Calculated properties

Hf2VMoN2 (Amm2) by r2SCAN meta-GGA -> formation enthalpy -1.0 eV atom⁻¹
cubic Zr3ScS4 (Pm-3m) by DFT (PBEsol) -> formation enthalpy -1.7 eV atom⁻¹
rhombohedral Zn5Se4Te (R3m) by AM05 (remark: doubtful: it includes the strain energy of another functional's geometry) -> formation enthalpy -0.5 eV atom⁻¹
In4S3Se2Te (Cm) by HSE06+D3(BJ) (remark: doubtful: it includes the strain energy of another functional's geometry) -> formation enthalpy -0.6 eV atom⁻¹
C3H20N4S10 (Fmm2) by HSE06+D3(BJ) -> formation enthalpy -0.2 eV atom⁻¹
trigonal Ti5Mo (P-3m1) by r²SCAN+SOC -> formation enthalpy 0.0 eV atom⁻¹
rhombohedral Hg3Zn2Te5 (R-3m) by HSE06 hybrid DFT (remark: doubtful: it includes the strain energy of another functional's geometry) -> formation enthalpy -0.1 eV atom⁻¹
orthorhombic SrZn2O3 (Immm) by vdW-DF-cx -> formation enthalpy -2.1 eV atom⁻¹